Calculated properties

Co3PdN (space group Pm-3m)
functional: HSE06
volume: 11.2 Å³ per atom

Cu3HfS4 (space group P-43m)
functional: mBEEF
volume: 21.8 Å³ per atom

MgCaGe (space group P63/mmc)
functional: HISS
volume: 23.5 Å³ per atom

In2YS3 (space group P-3m1)
functional: WC
volume: 23.9 Å³ per atom